Computed values

According to r2SCAN, P bound to the O vacancy in RuO<sub>2</sub> (P4<sub>2</sub>/mnm) (P next to 3 O, host Ru displaced off the lattice sites) (remark: run without spin, though r2SCAN would give the crystal moments) has a shortest P-O distance of 1.57 Å, a distance of P from the nearest ideal Ru site (a vacated one) of 0.58 Å and a distance of P from the nearest vacated O site of 2.2 Å.